{"compound": "Si", "system": "defect pair of Al at a substitutional site and an interstitial C atom, charge 0, spin 1/2, about C2v symmetry, nucleus: Si with 4 Si at 2.33 to 2.36 Å, 3.24 Å from the atom with the most spin, mean of 4 alike", "method": "r2SCAN on HSE06 geometries", "remark": "the isotropic part lacks core polarization", "A_iso(²⁹Si) [MHz]": -36.1, "anisotropic ²⁹Si hyperfine constant b (A∥ = a + 2b) [MHz]": -4.44}
{"compound": "4H-SiC", "system": "defect pair of a B atom occupying a C lattice site and an interstitial O atom, 4H polytype, charge +2, spin 1/2, on the quasi-cubic site of C, about Cs symmetry, nucleus: Si with 3 C at 1.84 to 1.86 Å and 1 B at 1.96 Å, 1.96 Å from the atom with the most spin, mean of 2 alike", "method": "DD-PBE0 on HSE06 geometries", "remark": "the isotropic part lacks core polarization", "A_iso(²⁹Si) [MHz]": -13.9, "anisotropic ²⁹Si hyperfine constant b (A∥ = a + 2b) [MHz]": -19.4}